Computed values

* RbBe2NpCl8 in R-3, rhombohedral: r2SCAN+rVV10 E_f -2.05 eV per atom
* Zr2TiNi4Sb4 in Pm, monoclinic: r²SCAN E_f -0.56 eV per atom
* MnCu4Zn5 in P4/mmm: r²SCAN E_f -0.10 eV per atom
* VGe2 in Fddd, orthorhombic: r²SCAN E_f -0.10 eV per atom
* Cs4Zn2PbGe in Amm2, orthorhombic: r²SCAN E_f -0.21 eV per atom
* NpSe2I2 in C2/m, monoclinic: r2SCAN+rVV10 E_f -1.06 eV per atom
* KYbMo2O8 in Pbcn: r²SCAN E_f -2.53 eV per atom
* MnPdTe4 in P2/m, monoclinic: r2SCAN+rVV10 E_f -0.35 eV per atom